Simulation summary

Q: What does transition-state theory on PBEsol with r²SCAN+rVV10's prefactor give for Zr/W(110) (single adatom) (remark: the same calculation in r2SCAN+rVV10 missed its lab check on barriers)?
A: The hop frequency per pathway in the easiest direction at 25 °C is 53000 s⁻¹, the hop frequency per pathway in the easiest direction at 100 °C is 1.7e+06 s⁻¹, the hop frequency per pathway in the easiest direction at 250 °C is 9.3e+07 s⁻¹ and the hop frequency per pathway in the easiest direction at 400 °C is 8.4e+08 s⁻¹.

Q: What does r2SCAN meta-GGA give for wurtzite CdS (P63mc) with Al on 6.25% of the Cd sites (1.2×10²¹ cm⁻³) (periodic array of neutral dopants, at the undoped r2SCAN+rVV10 lattice, no spin-orbit coupling) (remark: the same calculation in HSE06 missed its lab check)?
A: The calculated doping-induced change in the separation of the host-like conduction and valence band edges is -0.085 eV.

Q: What does PBEsol on HSE06 geometries give for Pt on Si's site next to S on Si's site in diamond cubic Si [Fd-3m] (charge 0, spin 1, about C3v symmetry, nucleus: Si with 4 Si at 2.36 Å, 7.7 Å from the atom with the most spin, mean of 6 alike) (remark: the ground state is unsure; a mean over unlike nuclei or directions; not a gapped ground state in this method; sensitive to the k-mesh; rough, as it's sensitive to the k-mesh; the isotropic part lacks core polarization)?
A: The ²⁹Si a_iso is -1.28 MHz and the anisotropic ²⁹Si hyperfine constant b (A∥ = a + 2b) is -0.57 MHz.

Q: What does r²SCAN on r²SCAN+rVV10 geometries give for a free-standing (0001) film of 6 cation layers cut from hexagonal (P-3m1) La2O3 (indexed on a 3.9 × 3.9 × 6.1 Å cell, 2×2 cell, bare, doped with 2 Sr for La and 1 O vacancy per 53 Å² cell, dopants in the middle layers) (remark: not checked against measurements)?
A: The solution energy (taking up rock-salt SrO and giving off hexagonal La2O3) is 0.635 eV per Sr and the magnitude of the change in the vacuum-level step ΔE_vac due to doping is 0.21 eV.

Q: What does r²SCAN+rVV10//rev-vdW-DF2 give for the reaction SiH3N(CH3)2* → N(CH3)2* + SiH3* on Co/Si-terminated CoSi(100) precovered with 3.4 CH2CHCH2 per nm² (1.17 nm² cell) (remark: the same calculation in rev-vdW-DF2 missed its lab check on clean surfaces' barriers; the layer rearranges into a higher form than its reference, and a lower one may exist; only an estimate, as no saddle converged; the slab's lower magnetic state isn't used)?
A: The apparent activation energy relative to the gas-phase reactant is 0.41 eV and the difference in gas-referenced transition-state energy between the covered and clean surfaces (covered − clean) is 1.64 eV.

Q: What does HSE06 ΔSCF on r²SCAN+rVV10 geometries give for a surface Al atom (bonded to 4 O, and to O of the adsorbate; 1.8 Å below the adsorbate-free surface's top heavy atom) beside intact adsorbed BuPO3H2 on amorphous Al2O3 with 7.2 OH per nm² (coverage 0.45 per nm²) (remark: its lab check passed, but had no case like this; one small patch, and a learned potential made the glass; the surface is metastable, as it has a lower form)?
A: The Al 2p3/2 binding energy shift relative to the substrate peak is 0.65 eV.

Task: estimate the HSE06 hybrid DFT result for the adsorbed F atom on suspended monolayer GeSe with the puckered, black-phosphorus-like structure (remark: such sites, shapes and spins missed their lab check).
Answer: perpendicular height of the F atom above the sheet's outermost atomic plane for q = 0 1.78 Å, q_Bader(F), charge state 0 -0.74 e, net spin magnetic moment (q = -1) 0.0 μB, F–Ge bond length to the nearest neighbor (q = -1) 1.79 Å, perpendicular height of the F atom above the sheet's outermost atomic plane for q = -1 2.29 Å and q_Bader(F), charge state -1 -0.77 e

Q: What does PBEsol + non-self-consistent spin-orbit coupling on rescaled r²SCAN geometries give for an isolated [2-1-10] wire in vacuum, 1.35 nm in diameter, of Al3Ir [P63/mmc, #194] (40 atoms per unit cell, composition Al30Ir10)?
A: The N(E_F) is 0.318 states/(eV atom).